First-principles data

crystal & space group & system & theory & result \\
\hline
Cs2PbI2Cl2 & I4/mmm & - & r2SCAN+rVV10 & volume 43 Å³ per atom \\
cubic InRh2Lu & Fm-3m & - & PBEsol, Reuss's bound at 300 K & Reuss bulk modulus at 300 K by PBEsol 150.6 GPa \\
cubic Zn2MgTm & Fm-3m & - & PBEsol & mean linear thermal expansion at 300 K in the full quasi-harmonic approximation by PBEsol 16.9 10⁻⁶/K; share of the other modes' expansion at 300 K that stiffening modes cancel, by PBEsol 0.0 %; mismatch with 21 × 10⁻⁶/K of the mean linear thermal expansion at 300 K by PBEsol 5.3 10⁻⁶/K \\
monoclinic W2TbNaO8 & P2 & - & r2SCAN & energy of formation -2.7 eV per atom \\
monoclinic NbNaB2O6 & Cc & - & r2SCAN+rVV10 & volume 12 Å³ per atom \\
trigonal In3Cu2 & P-3m1 & - & r2SCAN & calculated band gap 0.0 eV \\
NaBa3S3Br & R3m & species: H2O & vdW-DF-cx & energy given off on taking up H2O 0.68 eV per molecule; mass that the first step takes up as H2O 0.0 % \\
tetragonal Zn2PtPdBa & I4mm & - & LDA & density 9.60 g/cm³; states at Fermi level 0.37 per eV per atom \\